DFT results

a wurtzite Al₀.₆₇Sc₀.₃₃N(0001) thin-film capacitor with its top and bottom Mo(110) electrodes shorted together (8 cation planes thick, ordered alloy with zigzag chains of the rarer cation, bcc Mo strained to fit the film, abrupt single-domain model, polarized from bottom to top, with one N moved from the film's outermost layer into the electrode at the top interface, one per 83 Å², neutral cell, planes counted from the interface that the polarization points away from) was studied in r2SCAN+rVV10 (remark: not checked against measurements), where its plane-resolved DOS at E = E_F in cation plane no. 1 equals 0.043 per eV per cation, its plane-resolved DOS at E = E_F in cation plane no. 2 equals 0.0048 per eV per cation, its plane-resolved DOS at E = E_F in cation plane no. 3 equals 0.00062 per eV per cation, its plane-resolved DOS at E = E_F in cation plane no. 4 equals 0.00012 per eV per cation, its plane-resolved DOS at E = E_F in cation plane no. 5 equals 0.00044 per eV per cation and its plane-resolved DOS at E = E_F in cation plane no. 6 equals 0.0017 per eV per cation.

a shorted Rh(110)/t-ZrO₂(100) (P42/nmc)/Rh(110) capacitor (8 cation planes thick, clamped to the polar phase's lattice, pseudocubic indices, fourfold axis in the plane along the polar phase's long axis, fcc Rh strained to fit the film, abrupt single-domain model, planes counted from an interface, mean of both sides) was studied in r2SCAN+rVV10 (remark: not checked against measurements), where its plane-resolved DOS at E = E_F in cation plane no. 1 equals 0.0755 per eV per cation, its plane-resolved DOS at E = E_F in cation plane no. 2 equals 0.0036 per eV per cation, its plane-resolved DOS at E = E_F in cation plane no. 3 equals 0.00030 per eV per cation and its plane-resolved DOS at E = E_F in cation plane no. 4 equals 2.6e-05 per eV per cation.

Within r2SCAN+rVV10, the Re/o-Hf₀.₅Zr₀.₅O₂/Re stack in short circuit ((111)-oriented Pca2_1 film, (0001)-oriented metal) (6 cation planes thick, ordered alloy, hcp Re strained to fit the film, abrupt single-domain model, polarization counted from cubic fluorite, planes counted from the interface that the polarization points away from) (remark: not checked against measurements) is found to have a plane-resolved DOS at E = E_F in cation plane no. 1 of 0.051 per eV per cation, a plane-resolved DOS at E = E_F in cation plane no. 2 of 0.0028 per eV per cation, a plane-resolved DOS at E = E_F in cation plane no. 3 of 0.00015 per eV per cation, a plane-resolved DOS at E = E_F in cation plane no. 4 of 0.00032 per eV per cation, a plane-resolved DOS at E = E_F in cation plane no. 5 of 0.0049 per eV per cation and a plane-resolved DOS at E = E_F in cation plane no. 6 of 0.10 per eV per cation.

Within r2SCAN+rVV10, a hexagonal wurtzite Al₀.₆₇Sc₀.₃₃N(0001) slab between the Ti-terminated (111) surfaces of two TiN electrodes shorted together (8 cation planes thick, ordered alloy with zigzag chains of the rarer cation, rock-salt TiN strained to fit the film, abrupt single-domain model, with Mo in place of the metal of the electrode's first plane at its top interface, polarized toward the top interface, planes counted from the interface that the polarization points away from) (remark: not checked against measurements; the electrode is strained by up to 5.6%) is found to have a plane-resolved DOS at E = E_F in cation plane no. 1 of 0.084 per eV per cation, a plane-resolved DOS at E = E_F in cation plane no. 2 of 0.0098 per eV per cation, a plane-resolved DOS at E = E_F in cation plane no. 3 of 0.0013 per eV per cation, a plane-resolved DOS at E = E_F in cation plane no. 4 of 0.00015 per eV per cation, a plane-resolved DOS at E = E_F in cation plane no. 5 of 0.00027 per eV per cation and a plane-resolved DOS at E = E_F in cation plane no. 6 of 0.00094 per eV per cation.